DFT results

Compound	Space group	Case	Functional	Remark	Result
an extra B atom in amorphous Ru70Ta30	-	relaxed from the largest voids, mean over sites	r²SCAN	a learned potential made the glass	Bader charge of B at its equilibrium site -0.43 e; QTAIM atomic volume of B at the equilibrium position 8.0 Å³; B magmom, relaxed site 0 μ_B; shortest interatomic distance from B after relaxation 2.08 Å
h-BN	P63/mmc	B on N's site next to N on B's site, at the measured lattice, charge 0, atom: B with 2 N at 1.34 to 1.44 Å and 1 B at 1.67 Å, 1.1 Å from the defect	r²SCAN	the vacancy's electrons may be shared out unevenly	QTAIM atomic charge of B in the ground state 1.52 e; B Bader charge variation ΔQ with respect to the perfect lattice -0.70 e
boron interstitial in amorphous Ru₅₀Ti₅₀	-	relaxed from the largest voids, site-averaged	r²SCAN	a learned potential made the glass	Bader charge of B at its equilibrium site -1.05 e; QTAIM atomic volume of B at the equilibrium position 10.9 Å³; B magmom, relaxed site 0 μ_B; shortest interatomic distance from B after relaxation 2.13 Å
added boron atom in amorphous W₂N	-	in one cell, at the highest saddle of the easiest endless path, with nearby atoms W 2.05, W 2.12, W 2.14, W 2.17, W 2.21 Å away	r²SCAN	a learned potential made the glass	Bader charge QB of boron -0.94 e; estimated partial volume per B atom 8.1 Å³; displacement of the most displaced host atom (W) 0.41 Å
substitutional B on the Ru site in amorphous Ru₇₂B₂₈	-	arithmetic mean over sites	r²SCAN	a learned potential made the glass	Bader effective charge of B, positive for electron loss -0.04 e; Bader volume of B 7.5 Å³; B magmom 0 μ_B; nearest-neighbor distance of B 2.00 Å